DFT results

According to HSE06 on r²SCAN+rVV10 geometries, wurtzite GaN co-doped with Li (8.33% of cation sites) and Nb (8.33% of cation sites) (no applied stress, one quasirandom Ga40Li4Nb4N48 supercell, single-domain homogeneous reversal by way of the h-BN-type structure) (remark: not checked against measurements) has an energy barrier to polarisation reversal, ΔE_b of 272.5 meV per formula unit.
At the ωB97X-D3(BJ) level, gaseous AlMe(NiPr2) (name: (diisopropylamido)(methyl)aluminium) shows a zero-point energy of 6.311 eV.
According to HSE06 on r²SCAN geometries, an O atom (bonded to 4 In at 2.10 to 2.16 Å) in amorphous In-Ga-O with In:Ga = 1:1 (no defects, quench #1) (remark: such values missed their lab check; a learned potential made the glass; the sign means little, as η is near 1) has a ¹⁷O NMR quadrupolar coupling parameter C_Q of 1.48 MHz.
According to ωB97X-D3(BJ), gaseous SnF4(PMe3)⁻ (doublet, anion of: tetrafluoro(trimethylphosphine)tin) has a zero-point energy of 3.294 eV.
According to transition-state theory on r²SCAN+rVV10, the reaction Ru(EtCp)(dmpd) → C14H19Ru* + H* (by C-H scission; Ru(EtCp)(dmpd) = (2,4-dimethylpentadienyl)(ethylcyclopentadienyl)ruthenium) at a full inhibitor layer of acetic acid (bound by AcOH → C2H3O2* + ½ H2; 7.6 per nm²) on bare Ru(0001) slab (A = 1.57 nm², P = 10 Pa) (remark: not checked against measurements; from a constrained structure, not a true saddle; the final products' energy is unknown; the inhibitors move aside, over an unknown barrier; with estimated vibrations) has a log10(r_net / s⁻¹) per site at 150 °C, competing reactions neglected of -36.5, a log10(r_net / s⁻¹) per site at 250 °C, competing reactions neglected of -29.8 and a log10(r_net / s⁻¹) per site at 350 °C, competing reactions neglected of -25.1.
At the GGA-PBEsol level, the band of the bend of OH bonded to Hf and Si (one mode per cell) at the reacting site after the step Hf-O-H* + HfCl4 → Hf-O-HfCl3* + HCl (earlier: HfCl4 binds at O-H and loses Cl as HCl, then H2O replaces the grafted group's Cl with OH, releasing HCl (three times)) on α-cristobalite SiO2(101) with 4.9 single silanols per nm² (1.6 nm² cell) (remark: not checked against measurements; the product may have lower forms; rough, from few k-points) shows an IR band intensity per simulation cell (sum over both field directions parallel to the surface) of 110 km/mol.
At the HSE06 on r²SCAN+rVV10 geometries level, a 5-layer stack of WSe2 in AbA BcB AbA CaC AbA stacking (sites lettered from the bottom, anions in capitals) (remark: not checked against measurements) shows a valence band edge E_v at the zone centre relative to the vacuum above the top surface of -5.231 eV, a layer 1 contribution to the VBM (layers counted from the bottom) of 9 %, a layer 2 contribution to the VBM (layers counted from the bottom) of 39 %, a layer 3 contribution to the VBM (layers counted from the bottom) of 36 %, a layer 4 contribution to the VBM (layers counted from the bottom) of 14 % and a layer 5 contribution to the VBM (layers counted from the bottom) of 2 %.
According to harmonic transition-state theory on RPBE//rev-vdW-DF2, iodine transfer to the surface (SiH2I2* → SiH2I* + I*) on Si-terminated CoSi2(111) with an initial Si adatom density of 16.1 nm⁻² (lateral cell area: 1.12 nm²) has a log10 of the reverse reaction rate per site in s⁻¹ at unit coverages and 300 °C of -0.5 and a log10 of the fraction of gas-phase collisions with the surface that lead to reaction at 300 °C of -11.5.
At the a collision-limit estimate on ωB97M-V//PBE0-D3(BJ) level, the gas-phase reaction SbH2(SH) → SbH2 + SH (remark: not checked against measurements) shows a log10(k∞,max/s⁻¹) at 200 °C of -10.2, a log10(k∞,max/s⁻¹) at 300 °C of -5.5 and a log10(k∞,max/s⁻¹) at 400 °C of -2.2.
According to r²SCAN+rVV10//rev-vdW-DF2, solid Ni(tmeda)(C8H4F3O2S)2 (C8H4F3O2S has SMILES O=C(C=C([O-])C(F)(F)F)c1cccs1) (crystalline molecular solid, P21/c symmetry, primitive-cell Z = 4) (remark: the same calculation in rev-vdW-DF2 missed its lab check on differences between like compounds) has a ΔE_sub (static, no vibrations) of 172.3 kJ/mol and a molar enthalpy of sublimation at T = 298 K, taken as the electronic sublimation energy minus 2RT of 167.4 kJ/mol.
At the HSE level, W2As3 in C2/m (r2SCAN structure, axes b < c < a) shows a resistivity times electron mean free path (same λ for all states, from the directional mean of the conductivity) of 32.4 ×10⁻¹⁶ Ω m².
According to PBEsol ΔSCF on r²SCAN+rVV10 geometries, a surface Si atom (bonded to 3 Si, and to Si of the adsorbate; level with the adsorbate-free surface's top heavy atom) beside the adsorbed product of the step Si-H* + SiH2(NEt2)2 → Si-SiH2(NEt2)* + HNEt2 on Si(100)-(2×1) with the dangling bond of every dimer atom saturated by one H (areal coverage of 0.85 per square nanometer) (remark: its lab check passed, but had no case like this; the product may have lower forms) has a binding energy E_b of the silicon 2p3/2 level with respect to the vacuum level of the surface without adsorbates (calibrated to one measured line) of 103.90 eV and a Si 2p3/2 chemical shift referenced to the substrate's own Si 2p3/2 line of -0.09 eV.